[MACE-MPA-0 (machine-learned potential)] Ti2NbVO8 (Cmm2): mean atomic volume = 11.2 Å^3/atom
[DFT-r2SCAN] BN, nanosheet: E_vac − E_CBM = 0.81 eV